Simulation summary

wurtzite gallium mononitride [P6₃mc, hexagonal], complex formed by a vacant Ga site and an interstitial H atom, charge -1, C1 but nearly Cs symmetry, local vibrational mode: the 4th highest of 4, mostly of atoms other than the defect's H, in a phonon gap / r2SCAN (remark: its lab check passed, but had no case like this) / harmonic vibrational wavenumber: 470 cm^-1 / harmonic wavenumber with deuterium substituted for the hydrogen atom of the defect: 459 cm^-1 / harmonic LVM frequency for ¹⁵N instead of ¹⁴N at one nitrogen located 1.03 Å from the defect hydrogen: 459 cm^-1
hydroxylated α-Al₂O₃(0001) (15.3 bridging OH/nm²), band of the O-H stretch of OH bonded to two Al (the lower in wavenumber of 2 such; one mode per cell) at the reacting site before the step O-H* + SiMe3Cl → O-SiMe3* + HCl, cell area 1.4 nm² / HSE06-D3(BJ) (remark: such values missed their lab check in r2SCAN+rVV10) / ω_harm: 3877 cm^-1
(2×1)-reconstructed Ge(100) surface with each dimer atom capped by a single H, gain peak (mostly the rock of CH3 bonded to N) in the infrared difference spectrum (after less before, reacting groups only, field normal to the surface, 20 cm-1 line width) of the step Ge-H* + Hf(NEtMe)4 → Ge-Hf(NEtMe)3* + HNEtMe, cell area 1.3 nm² / r2SCAN+rVV10 (remark: the product may have lower forms) / ω_harm: 1266 cm^-1
H/Si(110) (H-capped everywhere but the reacting site), band of the antisymmetric deformation of CH3 bonded to Si (2 modes per cell) at the reacting site after the step SiH3CH3(g) → SiH2CH3* + H* (at two bonded surface atoms (bare Si and bare Si)), cell area 1.3 nm² / r2SCAN+rVV10 (remark: the product may have lower forms) / intensity-weighted mean harmonic frequency: 1441 cm^-1 / harmonic freq. (deuterated, H → D): 1041 cm^-1
hydroxylated wurtzite ZnO(0001), with 5.6 bridging OH per nm², band of the O-H stretch of OH bonded to three Zn (6 modes per cell), 1.1 nm² cell / PBEsol (remark: such values missed their lab check in r2SCAN+rVV10; the slab has an unscreened polarization field) / intensity-weighted mean harmonic frequency: 3701 cm^-1
hydroxylated (101) face of α-cristobalite SiO₂ with 4.9 OH nm⁻² present as single silanols, band of the bend of OH bonded to Hf (2 modes per cell) at the reacting site before the step Hf-O-H* + SiH3(NiPr2) → Hf-O-SiH3* + HNiPr2 (earlier: HfCl4 binds at O-H and loses Cl as HCl, then H2O replaces the grafted group's Cl with OH, releasing HCl (three times)), cell area 1.6 nm² / r2SCAN+rVV10 (remark: such values missed their lab check in r2SCAN+rVV10; less sure, as it couples to atoms that were held) / intensity-weighted mean harmonic frequency: 645 cm^-1 / harmonic freq. (deuterated, H → D): 480 cm^-1
gaseous InO2⁺, singlet, cation of: indium dioxide / ωB97X-D3(BJ) (remark: a ground state's spin is unsure) / harmonic vibrational frequency of mode 1 of 4 (ascending order): 145 cm^-1 / harmonic vibrational frequency of mode 2 of 4 (ascending order): 146 cm^-1 / harmonic vibrational frequency of mode 3 of 4 (ascending order): 611 cm^-1 / harmonic vibrational frequency of mode 4 of 4 (ascending order): 730 cm^-1
β-phase Si₃N₄ (0001) surface with areal densities of 6.0 NH₂/nm² and 6.0 NH/nm², gain peak (mostly the N-H stretch of weakly hydrogen-bonded NH2 bonded to Hf and Si; the higher in wavenumber of 2 such) in the infrared difference spectrum (after less before, reacting groups only, field normal to the surface, 20 cm-1 line width) of the step N-HfCl3* + NH3 → N-HfCl2(NH2)* + HCl (earlier: HfCl4 binds at N-H and loses Cl as HCl), cell area 1.5 nm² / r2SCAN+rVV10 (remark: such values missed their lab check in r2SCAN+rVV10; the product may have lower forms) / ω_harm: 3518 cm^-1
adsorbate-free (1̄11) face of monoclinic-phase HfO₂, band of the rock of CH3 bonded to Si (the highest in wavenumber of 3 such; 3 modes per cell) at the reacting site after the step SiMe3(NMe2) → SiMe3* + NMe2*, cell area 1.3 nm² / rev-vdW-DF2 (remark: such values missed their lab check in r2SCAN+rVV10; the product may have lower forms) / intensity-weighted mean harmonic frequency: 828 cm^-1
monoclinic gallia, complex formed by a Ca atom occupying a Ga lattice site and an interstitial H atom, charge 0, at a 6-fold site of Ga, C1 symmetry, local vibrational mode: the 2nd highest of 3, a bend or wag of H across its bond to O / PBEsol at r2SCAN's lattice / harmonic frequency calculated in the 80-atom host supercell with one k-point: 1323 cm^-1
diamond(111), with one H on each top C atom, band of the symmetric Hf-Cl stretch of Cl bonded to Hf (one mode per cell) at the reacting site after the step C-H* + HfCl4 → C-HfCl3* + HCl, 0.9 nm² cell / r2SCAN+rVV10 (remark: the product may have lower forms; less sure, as it couples to atoms that were held) / ω_harm: 377 cm^-1
clean Ru(0001), band of the rock of CH3 bonded to Si (mixed with the rock of CH3 bonded to Ru and Si; one mode per cell) at the reacting site before the step Cl* + SiMe3* → SiMe3Cl (earlier: SiMe3Cl dissociates at its bond to Cl), cell area 1.0 nm² / r2SCAN+rVV10 (remark: such values missed their lab check in r2SCAN+rVV10) / ω_harm: 820 cm^-1 / harmonic freq. (deuterated, H → D): 658 cm^-1
hydroxylated cubic bixbyite In₂O₃(111) at a bridging OH coverage of 3.4 per nm², band of the bend of OH bonded to three In (the lower in wavenumber of 2 such; 3 modes per cell), cell area 1.8 nm² / r2SCAN+rVV10 (remark: such values missed their lab check in r2SCAN+rVV10) / intensity-weighted mean harmonic frequency: 581 cm^-1 / harmonic freq. (deuterated, H → D): 433 cm^-1
gaseous AsBr3⁺, doublet, cation of: arsenic tribromide / ωB97X-D3(BJ) / harmonic vibrational frequency of mode 1 of 6 (ascending order): 96 cm^-1 / harmonic vibrational frequency of mode 2 of 6 (ascending order): 96 cm^-1 / harmonic vibrational frequency of mode 3 of 6 (ascending order): 131 cm^-1 / harmonic vibrational frequency of mode 4 of 6 (ascending order): 293 cm^-1 / harmonic vibrational frequency of mode 5 of 6 (ascending order): 370 cm^-1 / harmonic vibrational frequency of mode 6 of 6 (ascending order): 370 cm^-1
4H-carborundum, Si interstitial, 4H polytype, charge -2, C1 symmetry, local vibrational mode: the 2nd highest of 4 found about its light atoms, mostly of atoms other than the defect's Si / PBEsol at r2SCAN's lattice (remark: further local modes may be missing; may lie within the host's longitudinal optical band) / harmonic vibrational wavenumber: 946 cm^-1
gaseous GeFCl, name: chlorofluorogermylene / ωB97X-D3(BJ) / harmonic vibrational frequency of mode 1 of 3 (ascending order): 214 cm^-1 / harmonic vibrational frequency of mode 2 of 3 (ascending order): 414 cm^-1 / harmonic vibrational frequency of mode 3 of 3 (ascending order): 680 cm^-1
gaseous HfClBr2⁻, singlet, anion of: dibromochlorohafnium / ωB97X-D3(BJ) / harmonic vibrational frequency of mode 1 of 6 (ascending order): 30 cm^-1 / harmonic vibrational frequency of mode 2 of 6 (ascending order): 43 cm^-1 / harmonic vibrational frequency of mode 3 of 6 (ascending order): 61 cm^-1 / harmonic vibrational frequency of mode 4 of 6 (ascending order): 209 cm^-1 / harmonic vibrational frequency of mode 5 of 6 (ascending order): 232 cm^-1 / harmonic vibrational frequency of mode 6 of 6 (ascending order): 328 cm^-1
tetragonal hafnium(IV) silicate [I4₁/amd, tetragonal], complex formed by an Y atom occupying a Hf lattice site and an interstitial H atom, charge 0, C1 symmetry, local vibrational mode: the highest of 4, mainly a stretch of O-H / RPBE at r2SCAN's lattice (remark: rough, as the stretch pulls hard on its neighbours) / harmonic vibrational wavenumber: 3108 cm^-1
sinoite (disilicon dinitride oxide), complex formed by a B atom occupying a Si lattice site and an interstitial H atom, charge 0, C1 symmetry, local vibrational mode: the 2nd highest of 2, in a phonon gap / PBEsol at r2SCAN's lattice (remark: its lab check passed, but had no case like this) / harmonic vibrational wavenumber: 828 cm^-1
zinc blende indium monophosphide [F4̄3m, cubic], complex formed by a Be atom occupying an In lattice site and an interstitial H atom, charge 0, C3v symmetry, local vibrational mode: the highest of 7 found about its light atoms, mainly a stretch of P-H / RPBE at r2SCAN's lattice (remark: further local modes may be missing) / harmonic frequency calculated in the 64-atom host supercell with one k-point: 2254 cm^-1
saturated AlN(101̄0) with one Al–NH₂ bond per topmost Al and one N–H bond per topmost N, band of the symmetric N-H stretch of weakly hydrogen-bonded NH2 bonded to Al and Hf (one mode per cell) at the reacting site after the step N-H* + Hf(NEtMe)4 → N-Hf(NEtMe)3* + HNEtMe, cell area 0.9 nm² / r2SCAN+rVV10 (remark: noisy force constants; the product may have lower forms) / ω_harm: 3359 cm^-1 / harmonic freq. (deuterated, H → D): 2429 cm^-1